Q: What does PET-MAD-S 1.6 (machine-learned potential) give for ZnRa2TeO6 (No. 225)?
A: The lowest optical phonon frequency at Γ (imaginary shown as negative) is 105.4 cm^-1.

Q: What does r²SCAN give for Rb2Ag2ThO4 (C2/m)?
A: The heat of formation is -1.87 eV/atom.

Q: What does r²SCAN give for Al5GaN3As3 (No. 156)?
A: The D(E) averaged from about 0.4 eV below to about 0.4 eV above EF is 0.062 states/eV per atom.

Task: estimate the MACE-MPA-0 (machine-learned potential) result for CdSe (P42/mnm) (+3.6% shear strain between [110] and [001]).
Answer: elastic strain energy 1.403 meV atom⁻¹ and σ_shear 0.394 GPa

Q: What does DD-RSH-CAM give for AgCNS (No. 58) (+0.75% isotropic strain within the (001) plane)?
A: The calculated smallest valence-to-conduction band gap at the same k-point is 4.966 eV.

Q: What does r²SCAN give for ordered In0.5Ga2.5BSb4 (No. 160) ([11-20] axis strained uniaxially by -3%)?
A: The calculated electronic band gap is 0.00 eV.

Task: estimate the HSE result for RbNbS2 (P-6m2).
Answer: calculated electronic band gap 1.21 eV

Task: estimate the HSE result for Ga5AgTa2 (No. 123).
Answer: D(E) averaged from about 0.2 eV below to about 0.2 eV above EF 0.323 states/eV per atom

Q: What does PET-OMAD-S (machine-learned potential) give for SrAgIn2 (R3m)?
A: The C44 is 19.62 GPa, the Hill-averaged Poisson ratio is 0.277, the longitudinal wave velocity of the polycrystalline aggregate is 3.231 km/s, the speed of sound (shear waves, polycrystal) is 1.795 km/s and the Debye characteristic temperature from elastic data is 197.0 K.

Q: What does MACE-MPA-0 (machine-learned potential) give for AuPtAg10 (No. 69) (+3% isotropic strain within the (100) plane)?
A: The elastic strain energy is 14.66 meV atom⁻¹ and the ⟨σ∥⟩ (tension positive) is 4.248 GPa.

Task: estimate the optB88-vdW result for ordered KIn0.5Ga0.5H2 (No. 38).
Answer: heat of formation -0.23 eV/atom

Task: estimate the GGA-PBEsol result for InMn2B2 (No. 65).
Answer: D(E) averaged from about 0.2 eV below to about 0.2 eV above EF 0.727 states/eV per atom